DFT results

According to r2SCAN meta-GGA, Y2Rh6P [Fm-3m] has an electrons per atom (filled shells, Y 4d) of 2.0, a band centre from the Fermi level (filled shells, Y 4d) of -2.56 eV, an electrons per atom (filled shells, Rh 4d) of 8.3, a band centre from the Fermi level (filled shells, Rh 4d) of -2.48 eV, an electrons per atom (filled shells, P 3p) of 3.2 and a band centre from the Fermi level (filled shells, P 3p) of -5.72 eV.
At the r2SCAN meta-GGA level, MgPtZn2 [Fm-3m] shows an electrons per atom (filled shells, Pt 5d) of 9.4, a band centre from the Fermi level (filled shells, Pt 5d) of -3.63 eV, an electrons per atom (filled shells, Zn 3d) of 10 and a band centre from the Fermi level (filled shells, Zn 3d) of -7.77 eV.
At the r2SCAN meta-GGA level, platinum disulfide (PtS$_2$) [Fd-3m] shows an electrons per atom (filled shells, Pt 5d) of 8.2, a band centre from the valence band top (filled shells, Pt 5d) of -3.68 eV, an electrons per atom (filled shells, S 3p) of 4.4 and a band centre from the valence band top (filled shells, S 3p) of -2.98 eV.
At the r2SCAN meta-GGA level, Mn$_2$MoNb$_3$ [P4/mmm] shows an electrons per atom (filled shells, Nb 4d) of 4.3, a band centre from the Fermi level (filled shells, Nb 4d) of -2.31 eV, an electrons per atom (filled shells, Mo 4d) of 5.3, a band centre from the Fermi level (filled shells, Mo 4d) of -2.24 eV, an electrons per atom (filled shells, Mn 3d) of 5.7 and a band centre from the Fermi level (filled shells, Mn 3d) of -2.16 eV.
According to r2SCAN meta-GGA, Ga$_2$LaMgNi [Imm2] has an electrons per atom (filled shells, Ga 4s) of 1.2, a band centre from the Fermi level (filled shells, Ga 4s) of -6.23 eV, an electrons per atom (filled shells, Ga 4p) of 2.5 and a band centre from the Fermi level (filled shells, Ga 4p) of -2.32 eV.
According to r²SCAN+rVV10, AgCd$_2$Cl$_6$Na [C2/c] has an electrons per atom (filled shells, Ag 4d) of 9.9, a band centre from the valence band top (filled shells, Ag 4d) of -1.55 eV, an electrons per atom (filled shells, Cd 4d) of 10, a band centre from the valence band top (filled shells, Cd 4d) of -7.88 eV, an electrons per atom (filled shells, Cl 3p) of 5.7 and a band centre from the valence band top (filled shells, Cl 3p) of -2.69 eV.
At the r2SCAN meta-GGA level, Ge$_3$IrLa$_2$Ni$_4$ [P-4m2] shows an electrons per atom (filled shells, La 5d) of 2.3, a band centre from the Fermi level (filled shells, La 5d) of -2.86 eV, an electrons per atom (filled shells, La 4f) of 0.2, a band centre from the Fermi level (filled shells, La 4f) of -2.00 eV, an electrons per atom (filled shells, Ni 3d) of 8.8 and a band centre from the Fermi level (filled shells, Ni 3d) of -2.06 eV.
At the r²SCAN+rVV10 level, Cs$_4$Se$_6$SiSn [Cm] shows an electrons per atom (filled shells, Se 4p) of 4.8 and a band centre from the valence band top (filled shells, Se 4p) of -1.37 eV.
According to r2SCAN meta-GGA, La7ScAl8O24 [Pm-3m] has an electrons per atom (filled shells, Al 3p) of 0.6, a band centre from the valence band top (filled shells, Al 3p) of -4.10 eV, an electrons per atom (filled shells, O 2p) of 5.0 and a band centre from the valence band top (filled shells, O 2p) of -2.32 eV.
According to r2SCAN meta-GGA, V$_4$W$_5$ [C2/m] has an electrons per atom (filled shells, V 3d) of 3.9, a band centre from the Fermi level (filled shells, V 3d) of -1.58 eV, an electrons per atom (filled shells, W 5d) of 5.0 and a band centre from the Fermi level (filled shells, W 5d) of -2.37 eV.
According to r2SCAN meta-GGA, Al$_{10}$O$_{16}$Zn [R3m] has an electrons per atom (filled shells, Zn 3d) of 9.9, a band centre from the valence band top (filled shells, Zn 3d) of -3.81 eV, an electrons per atom (filled shells, Al 3p) of 0.7, a band centre from the valence band top (filled shells, Al 3p) of -4.00 eV, an electrons per atom (filled shells, O 2p) of 5.2 and a band centre from the valence band top (filled shells, O 2p) of -2.90 eV.
According to r2SCAN meta-GGA, K$_2$Ni$_3$S$_4$ [Fddd] has an electrons per atom (filled shells, K 3p) of 6.0, a band centre from the valence band top (filled shells, K 3p) of -14.43 eV, an electrons per atom (filled shells, Ni 3d) of 8.7, a band centre from the valence band top (filled shells, Ni 3d) of -1.62 eV, an electrons per atom (filled shells, S 3p) of 4.8 and a band centre from the valence band top (filled shells, S 3p) of -3.76 eV.